{"formula": "alpha-aluminum(III) oxide", "sg": "R-3c", "case": "substitutional N impurity at the O site next to a substitutional C impurity at the O site (N_{O}–C_{O}), charge 0, spin 1/2, about C1 symmetry, nucleus: Al with 5 O at 1.84 to 2.01 Å and 1 N at 1.92 Å, 2.81 Å from the atom with the most spin", "xc": "HSE", "remark": "the isotropic part lacks core polarization", "a_iso(²⁷Al) [MHz]": 62.6, "axial hyperfine coupling constant b of ²⁷Al with A∥ = a + 2b [MHz]": 3.88}